First-principles data

Compound  Symmetry  Case  Theory  Result
Al8Au2PdZnY4  Cm  +3% strain applied along the [001] axis  mBEEF  mean density of states in a window of roughly ±0.4 eV centred on E_F 0.348 states/eV per atom
Co2Ni3Pt5Cu6  P1  P1 order with 47% unlike pairs  r²SCAN  mean density of states in a window of roughly ±0.4 eV centred on E_F 0.756 states/eV per atom; spin polarization near E_F -45.74 %; maximum spin magnetic moment on a single atom 2.095 μ_B; energy per atom referenced to the P1-ordered phase with 59% unlike pairs 31.53 meV/atom